amorphous SiO2 with 4.1 OH per nm², (cyclopentadienyl)tris(dimethylamido)hafnium adsorbed on a full inhibitor layer of butylphosphonic acid (bound by BuPO3H2 + OH* → PC4H10O3* + H2O; 3.4 per nm²), less one molecule per cell,, 1.45 nm² cell by transition-state theory on optB88-vdW//r2SCAN+rVV10 (remark: not checked against measurements; one patch of a glass that a learned potential made; the slab has a lower form; with estimated vibrations) => Arrhenius activation energy of molecular desorption (250 °C) 1.29 eV, log10 of the rate constant of molecular desorption in s⁻¹ (150 °C) 3.7, log10 of the rate constant of molecular desorption in s⁻¹ (250 °C) 6.7, log10 of the rate constant of molecular desorption in s⁻¹ (350 °C) 8.7